Computed values

compound & space group & functional & remark & result \\
\hline
trigonal PdCrPaO$_{6}$ & P$\bar{3}$1c, No. 163 & HSE06 & - & calculated least direct gap 2.28 eV; calculated band gap with spin-orbit coupling 2.29 eV \\
monoclinic calcium gluconate (C$_{12}$H$_{22}$CaO$_{14}$) & C2, No. 5 & HSE06 & - & calculated least direct gap 6.72 eV; calculated band gap with spin-orbit coupling 6.61 eV \\
trigonal PbInIO$_{6}$ & P312, No. 149 & HSE06 & - & calculated least direct gap 3.42 eV; calculated band gap with spin-orbit coupling 2.93 eV; calculated least direct gap with spin-orbit coupling 3.10 eV \\
monoclinic Bi$_{12}$NiO$_{20}$ & C2, No. 5 & HSE06 & - & calculated least direct gap 0.57 eV \\
La2PtO2 & I4/mmm & HSE06 & - & calculated least direct gap 1.42 eV; calculated band gap with spin-orbit coupling 1.24 eV; calculated least direct gap with spin-orbit coupling 1.24 eV \\
trigonal K$_{3}$AgCo$_{2}$Cl$_{8}$ & P$\bar{3}$m1, No. 164 & r2SCAN+U+rVV10 & - & calculated least direct gap 2.82 eV \\
C4H16As2N2O8 & P21/c & HSE06 & - & calculated least direct gap 6.48 eV; calculated band gap with spin-orbit coupling 6.43 eV \\
monoclinic ErMoO$_{4}$Cl & C2/m, No. 12 & HSE06 & 4f levels left out & calculated least direct gap 4.13 eV \\